Ni2PdCo3 (space group P3m1, No. 156) by r2SCAN -> net magnetic moment 1.21 μB per atom